c-indium(III) oxide, indium-site mercury, on the In site with 6 O neighbours at a mean 2.19 Å, net spin 1 μB at charge 0 and 0 μB at charge -1 | DFT-HSE06 (remark: the host also self-traps holes; such values missed their lab check) | emission linewidth at 0 K for hole capture by the -1 charge state 0.41 eV
cubic diamond (carbon), substitutional magnesium, net spin 2 μB at charge 0 and 1 μB at charge -1 | DD-r2SCAN | charge-state transition level (0/-) referenced to the VBM 2.24 eV | charge-state transition level (0/-) under the CBM 3.35 eV
IrAl (Pm-3m), one I atom captured by the Al monovacancy, I next to 8 Ir and 6 Al, including the vacancy's formation, I taken from I2 gas, removed Al referred to the pure element | PBEsol on rescaled r2SCAN geometries (remark: not checked against measurements; the real crystal is probably full of vacancies, unlike this ideal one) | energy of solution ΔE_sol (ZPE not included) 7.24 eV | energy of solution corrected for zero-point vibrations using r2SCAN frequencies 7.26 eV
clean (100) facet of the cubic polymorph of TaN (distorted structure), Cl atom (in Cl2Ge; bonded to Ge, and to Ta of the surface; one of 2 alike) of reacted GeCl4 (split into Cl2Ge (on Ta) and 2 × Cl (on Ta)), coverage 0.65 per nm² | r2SCAN ΔSCF on r2SCAN+rVV10 geometries (remark: not checked against measurements; the thin slab distorts; the surface is metastable, as it has a lower form; the slab is probably too thin, so it may be 0.4 eV off; other products may be lower) | Cl 2p3/2 BE shift (after adding the work function of the surface without adsorbates, reference: Cl attached to Ge in GeCl4 vapor) -4.34 eV | Cl 2p3/2 BE shift, initial-state part (adsorbate-free surface WF added, reference: Cl bonded to Ge in gas-phase GeCl4) -1.84 eV | Cl 2p3/2 BE shift due to final-state effects, referenced to Cl bound to Ge in GeCl4 vapor (WF of the adsorbate-free surface added to the BE) -2.50 eV
La_Si near the a-La2O3/a-SiO2 interface, 6.1 Å into the amorphous SiO2 from interface 1, at a site bonded to 4 O | HISS (remark: one site in one model; shallow levels aren't counted) | thermodynamically stable charge state for all Fermi levels in the gap of amorphous La2O3 -1 e
interstitial O near the orthorhombic Hf0.5Zr0.5O2(100)/amorphous Al2O3 interface, 2.4 Å into the amorphous Al2O3 from interface 1, bonded to 4 Al at charge 0, bonded to 3 Al at charge -2 | DFT-HSE06 (remark: one site in one model; not converged with the cell's size; this method missed its lab check) | effective Hubbard correlation energy U of the defect at charge -1 -0.62 eV
zinc-blende SiGe, silicon-site niobium, an ordered alloy, charge -1, spin 1, about Td symmetry, nucleus: Si with 4 Ge at 2.40 Å, 6.79 Å from the atom with the most spin, mean of 12 alike, the lower in isotropic coupling's size of 2 such | PBEsol on HSE06 geometries (remark: the isotropic part lacks core polarization) | isotropic HFCC of ²⁹Si -1.56 MHz | axial spin-dipolar term b of the ²⁹Si A-tensor (A∥ = a_iso + 2b) -0.04 MHz
InAl3As4 (P-43m), indium-site chromium, an ordered alloy | DFT-r2SCAN | number of unpaired spins in charge state +1 2 | number of unpaired spins in charge state 0 3 | number of unpaired spins in charge state -1 4 | number of unpaired spins in charge state -2 5 | m_loc(Cr), q = +1, PAW-sphere projection 2.62 μ_B | m_loc(Cr), q = 0, PAW-sphere projection 2.95 μ_B
reaction Rh(C2H4)2(Cp)* → Rh(C2H4)2* + (Cp)* on Rh(211) precovered with 7.9 NH per nm², 1.78 nm² cell | harmonic transition-state theory on RPBE//rev-vdW-DF2 (remark: any barrier to entering the layer is left out; may be too fast, as any rise to the separated fragments isn't counted) | log10 of the reactive sticking coefficient at 300 °C, neglecting site blocking by the layer -35.3
tetragonal (P42/nmc) ZrO2 with Al on 3.12% of the cation sites and Cl on 1.56% of the anion sites, stress-free, one quasi-random Zr31AlO63Cl cell | DFT-PBEsol (remark: not checked against measurements) | theoretical E_gap (counting any defect levels) 3.84 eV
the reaction MoOCl3* + Al* → MoOCl2* + AlCl* on Mo(110) precovered with 14.3 Al per nm², 1.12 nm² cell | rev-vdW-DF2 | length of the breaking Mo-Cl bond in the transition state 3.40 Å | chlorine-aluminum distance in the activated complex (bond being formed) 2.94 Å | rigid-slab imaginary frequency at the first-order saddle point, given as a positive number 72 cm^-1 | net Bader charge on the adsorbate in the activated complex -3.08 e | zero-point energy contribution to the forward activation barrier -0.04 eV
GaAl3P4 (P-43m), phosphorus-site tin, an ordered alloy, in the growth that favours it most, with chemical potentials relative to the elements of 0 eV for Sn and -1.05 eV for P | r2SCAN with HSE06 band edges (remark: the defect may not keep this charge in a larger cell; an unsure finite-size correction; not checked against measurements) | defect formation energy at the valence band maximum (q = +3) 1.97 eV
non-crystalline In-Zn oxide of metal composition In:Zn = 1:5, O atom (neighbours Zn at 1.96 Å (which has 4 O), Zn at 1.97 Å (4 O), Zn at 2.09 Å (5 O), In at 2.10 Å (5 O)), defect-free, quenched sample 4 | DFT-r2SCAN (remark: not checked against measurements; a learned potential made the glass) | initial-state chemical shift of the O 1s binding energy from its mean in the defect-free film -0.41 eV
scandium trialuminide (Al3Sc) (Pm-3m), unsupported 0.71-nm-thick nanosheet with (111) faces, made, 3 atomic layers, with 3.5 O atoms/nm² adsorbed in an ordered layer on the top face, 300 K, current along [1-21] | DFT-r2SCAN (remark: not checked against measurements; for the clean film: very sensitive to the Fermi level) | ballistic conductance normalized to the clean-film value in the same crystallographic direction 1.37
monoclinic hafnia (P2_1/c), complex of hafnium-site tungsten and a hafnium vacancy, net spin 1 μB at charge -1 and 0 μB at charge -2 | HISS (remark: one charge is never the lowest (negative U); the host also self-traps holes; such barriers missed their lab check, and real ones can be far lower) | ΔEb for h⁺ capture (Marcus), initial charge state -2 0.03 eV
Si-O bond breaking by H3PO4(aq) in SiO2 modeled as a Si(OH)3-OSi(OH)2F cluster, 3 further explicit waters, etchant at 1 mol/L, an alternative to the lowest path found, associative path | PBE0-D3(BJ)/SMD//B3LYP-D4 (remark: this method missed its lab check) | activation free energy at 25 °C (largest rise from the reactants or any earlier minimum) 76.1 kJ mol⁻¹
hydroxylated α-cristobalite SiO2(101) (single silanols, 4.9 OH/nm²), reaction O-SiH(NMe2)2* + OH → O-SiH(NMe2)(OH)* + NMe2 (ligand's substitution by a radical; following O-H* + SiH(NMe2)3 → O-SiH(NMe2)2* + HNMe2; the grafted Si is bonded to one O of the surface), 1.63 nm² cell | r2SCAN+rVV10 (remark: charges from the smooth valence density) | Bader charge QB (reacting Si, TS) 3.03 e | Bader charge QB (reacting N, TS) -0.94 e | Bader charge QB (reacting O, TS) -1.45 e
Zn-Zr co-doped wurtzite Al0.75Sc0.25N with 2.08% Zn and 2.08% Zr on the cation sites, stress-free, one quasi-random Al34Sc12ZrZnN48 cell, uniform polarization reversal through the layered hexagonal structure | DFT-r2SCAN (remark: not checked against measurements) | polarization switching barrier 124.8 meV per formula unit | energy difference between the reversed and initial states at fixed dopant positions 6.6 meV per formula unit | c-axis spontaneous polarization, half the polarization change on switching 115.8 μC/cm²
Al/Ru-terminated RuAl(110) with adsorbed CH3N | r2SCAN+rVV10//rev-vdW-DF2 (remark: the same calculation in rev-vdW-DF2 missed its lab check; the slab's lower magnetic state isn't used) | formation energy relative to CH4(g), NH3(g) and H2(g) 0.19 eV
hafnium disilicide (HfSi2) (Cmcm), unsupported 2.43-nm-thick nanosheet with (010) faces, made, 16 atomic layers, both faces Si-terminated and cut 2.10 Å above the next Hf layer, 300 K, current along [001] | DFT-r2SCAN (remark: not checked against measurements) | ballistic conductance per unit width for a Fermi level shift of -0.2 eV 16.4 G₀/nm | ballistic conductance per unit width for a Fermi level shift of -0.1 eV 15.3 G₀/nm | ballistic conductance per unit width for a Fermi level shift of +0.1 eV 13.1 G₀/nm | ballistic conductance per unit width for a Fermi level shift of +0.2 eV 13.4 G₀/nm
baddeleyite (zirconium dioxide), zirconium-site technetium, charge 0, spin 3/2, about C1 symmetry | PBEsol on HSE06 geometries | net spin magnetization summed over all O sites 0.64 electrons | net spin magnetization summed over all Tc sites 2.26 electrons | net spin magnetization summed over all Zr sites 0.10 electrons
magnesia (MgO) (Fm-3m), magnesium-site palladium, charge -1, spin 1/2, about D4h symmetry, nucleus: O with 5 Mg at 1.99 to 2.12 Å and 1 Pd at 2.24 Å, 2.24 Å from the atom with the most spin, mean of 4 alike | PBEsol on HSE06 geometries | isotropic hyperfine parameter a for ¹⁷O -44.8 MHz | uniaxial hyperfine constant b of the oxygen-17 nucleus (A∥ = a + 2b) -11.8 MHz | eQV_zz/h at the ¹⁷O nucleus -1.64 MHz | spin-up minus spin-down electron count in the atom's Voronoi cell 0.071 electrons
alpha-aluminum oxide (R-3c), complex of aluminum-site zinc and aluminum-site zinc, charge 0, spin 1, about Ci symmetry, nucleus: O with 3 Al at 1.83 to 1.97 Å and 1 Zn at 2.10 Å, 2.61 Å from the atom with the most spin, mean of 2 alike | r2SCAN on HSE06 geometries (remark: HSE06, which gave the structure, may spread the hole too far; in a test radical the isotropic part was over 25% off the all-electron value) | isotropic hyperfine parameter a for ¹⁷O -4.88 MHz | uniaxial hyperfine constant b of the oxygen-17 nucleus (A∥ = a + 2b) -5.51 MHz
unpassivated (110) face of rutile-structured TiO2, ordered monolayer of the phosphonic acid C11H25O4P (R-PO(OH)2 → RPO3H* + H*, R = 11-hydroxyundecyl, H* on a surface anion), 2.61 molecules per nm², 1 per cell | optB88-vdW on rev-vdW-DF2 geometries (remark: not checked against measurements; sensitive to the slab's thickness) | SAM formation energy per molecule vs the unfunctionalized surface and gas-phase precursor (negative if exothermic) -3.98 eV